First-principles data

Crystal & Case & Functional & Remark & Quadrupole coupling C_Q of ⁷¹Ga [MHz] & Field-gradient asymmetry η \\
\hline
amorphous Ga-Zn oxide (Ga:Zn = 5:1) & Ga atom (bonded to 5 O; to 4 O without the defect; 2.39 Å from the defect) at interstitial H (charge +1; as a hydroxyl; nearest metals Ga at 2.4 Å, Ga at 2.4 Å, Ga at 2.6 Å, Zn at 2.7 Å and Zn at 3.1 Å) & DFT-r2SCAN & such values missed their lab check; a learned potential made the glass & 21.9 & 0.87 \\